dissociation of adsorbed MoOCl$_4$ into adsorbed MoCl$_4$ and O on CO-precovered Mo(110) (5.3 CO per nm²), cell cross-section 1.12 nm^2 by r²SCAN+rVV10//rev-vdW-DF2 (remark: the same calculation in rev-vdW-DF2 missed its lab check on clean surfaces' barriers; the saddle has no imaginary mode on a rigid slab; the layer rearranges into a higher form than its reference, and a lower one may exist; any barrier to entering the layer is left out; further bonds break past the saddle) -> apparent activation barrier, referenced to the gas-phase reactant -5.47 eV
splitting of surface-bound HCHO into surface-bound HCO and H on the rhodium (111) surface already carrying 1.9 cyclopentadienyl ligands per square nanometer, cell cross-section 1.57 nm^2 by optB88-vdW//rev-vdW-DF2 (remark: the same calculation in rev-vdW-DF2 missed its lab check on clean surfaces' barriers; any barrier to entering the layer is left out) -> apparent activation barrier, referenced to the gas-phase reactant -0.96 eV